cubic CoRh$_7$ (Fm-3m) by MACE-MPA-0 (machine-learned potential) (remark: not the ground state) -> lowest optical-branch frequency at the BZ center (negative for an imaginary mode) 101.6 cm⁻¹
ZnTaVO6 (P1), +3% biaxial strain in the (001) plane by PBEsol -> strain energy E$_s$ 6.471 meV per atom, average in-plane stress (tensile positive) 2.316 GPa
cubic Nb$_3$Ni (Pm-3n) by PBEsol -> Poisson's ratio (Voigt–Reuss–Hill average) 0.312, longitudinal acoustic velocity (polycrystalline average) 5.940 km s⁻¹, shear sound speed (polycrystalline) 3.103 km s⁻¹, Debye temperature from elastic wave velocities 410.8 K
monoclinic I$_6$Mg$_2$Mn (C2/m), constrained to the Mg$_2$CaI$_6$ lattice by r²SCAN+rVV10 -> largest atomic spin magnetic moment 4.665 μ_B
tetragonal As$_4$CuZr$_2$ (P-4m2) by LDA -> elastic stiffness constant C$_{33}$ 145.1 GPa, elastic stiffness constant C$_{44}$ 71.45 GPa, Poisson's ratio (Voigt–Reuss–Hill average) 0.297, longitudinal acoustic velocity (polycrystalline average) 5.286 km s⁻¹, shear sound speed (polycrystalline) 2.839 km s⁻¹, Debye temperature from elastic wave velocities 362.6 K
tetragonal CuGaSn (P4/nmm) by SOGGA -> ρλ along the c-axis 11.46 10⁻¹⁶ Ω m²
AgC2N3 (Cmcm) by LDA (remark: doubtful: it includes the strain energy of another functional's geometry) -> E$_f$ 0.31 eV atom⁻¹
orthorhombic Mo$_3$Nb$_2$Ti (Cmm2), +3.6% (100) biaxial strain, out-of-plane dimension fixed by HSE06 -> DOS near E$_F$ (about ±0.2 eV) 0.832 states/eV per atom, strain energy E$_s$ 57.06 meV per atom, average in-plane stress (tensile positive) 14.18 GPa